Simulation summary

Task: estimate the GGA-PBEsol result for LaAg$_{2}$Al$_{2}$ (Fmmm, no. 69).
Answer: density of states within about 0.4 eV of the Fermi level 0.596 states/eV per atom

Q: What does DFT-LDA give for $\mathrm{v_{Se}}$ (q = 0) in CaLaSe$_{2}$ (I4$_{1}$/amd, no. 141) (supercell of 32 atoms)?
A: The density of states within about 0.4 eV of the Fermi level is 0.397 states/eV per atom.

Task: estimate the HSE06 hybrid DFT result for $\mathrm{Lu_{Nb}}$ (6-fold site) in Nb$_{3}$B$_{2}$ (P4/mbm, no. 127) (Lu doping level: 8.33%).
Answer: density of states within about 0.4 eV of the Fermi level 0.298 states/eV per atom

Q: What does GGA-PBEsol give for Mo$_{3}$Rh$_{5}$ (Amm2, no. 38)?
A: The density of states within about 0.4 eV of the Fermi level is 0.782 states/eV per atom.

Q: What does r2SCAN meta-GGA give for Si substituting for Al in ZrNbAlC (P-3m1) (1 in 8)?
A: The density of states within about 0.4 eV of the Fermi level is 0.363 states/eV per atom.

Task: estimate the r2SCAN meta-GGA result for $\mathrm{B_{C}}$ (site 4 of 6) in Ta$_{4}$NbV$_{3}$C$_{8}$ (Pmm2, no. 25) (sublattice concentration 1/16).
Answer: density of states within about 0.4 eV of the Fermi level 0.402 states/eV per atom

Q: What does r2SCAN meta-GGA give for $\mathrm{Zn_{i}}$ (q = 0) in Sr$_{4}$PdZn$_{3}$ (Pmm2, no. 25) (supercell of 32 atoms)?
A: The density of states within about 0.4 eV of the Fermi level is 0.626 states/eV per atom.

Task: estimate the r2SCAN meta-GGA result for Sc$_{4}$CrCuC$_{4}$ (Cm, no. 8) (remark: doubtful: the average over energy may be far from the value at the Fermi level itself, and can even change the other way).
Answer: density of states within about 0.4 eV of the Fermi level 0.399 states/eV per atom